Q: What does GGA-PBE give for orthorhombic PbSi3C2Ge2 [Amm2, #38] (remark: doubtful: it includes the strain energy of another functional's geometry)?
A: The formation energy per atom is 0.51 eV atom⁻¹.

Task: estimate the PET-OMAD-S (machine-learned potential) result for tetragonal Zr2Ga3Al3 [I-4m2, #119] (remark: without LO-TO splitting).
Answer: ω_max(Γ) 322 cm⁻¹

Q: What does LDA give for orthorhombic Ge2SnS2Se [Imm2, #44]?
A: The formation energy per atom is -0.33 eV atom⁻¹.

Q: What does GGA-PBE give for tetragonal Li2CaGeO4 [I-42m, #121] (-1.5% biaxial strain in the (001) plane)?
A: The orientationally averaged effective hole mass (harmonic average) is 1.821 m0, the E_strained − E_unstrained is 2.188 meV/atom and the half-trace of the in-plane stress tensor (compression negative) is -1.912 GPa.

Q: What does r²SCAN give for tetragonal Co2NiSi6 [I4/mmm, #139]?
A: The density of states N(E) averaged over approximately EF ± 0.2 eV is 0.234 states/eV per atom.

Q: What does CHGNet 0.3.0 (machine-learned potential) give for monoclinic Pb7S6Se [C2/m, #12] (+2% uniaxial strain along [001])?
A: The mean atomic volume is 27.7 Å³ per atom.

Q: What does SevenNet-0 (machine-learned potential) give for tetragonal Sr2TiPbO6 [P4/mmm, #123] (remark: without LO-TO splitting)?
A: The ω_max(Γ) is 723 cm⁻¹.

Q: What does r²SCAN give for CoP3 [Im-3] (remark: doubtful)?
A: The density of states N(E) averaged over approximately EF ± 0.4 eV is 0.036 states/eV per atom.

Q: What does GGA-PBE give for normal spinel Mg2SnO4 [Fd-3m, #227]?
A: The mean atomic volume is 11.6 Å³ per atom.

Q: What does GGA-PBEsol give for Ge2Sb2SeTe4 [Cm] (-1.6% biaxial strain in the (001) plane)?
A: The lattice parameter a is 12.93 Å, the unit cell dimension b is 5.843 Å, the cell parameter along the c axis is 9.353 Å, the density ρ is 6.405 g/cm³, the average nearest-neighbor distance is 2.783 Å and the smallest first-neighbour distance of antimony is 2.897 Å.

Task: estimate the GGA-PBEsol result for Zr2Nb4C3 [P-3m1].
Answer: density of states N(E) averaged over approximately EF ± 0.2 eV 0.626 states/eV per atom

Task: estimate the PW91 result for infinite-layer CaCuO2 (+2.4% biaxial strain in the (001) plane).
Answer: mean atomic volume 12.5 Å³ per atom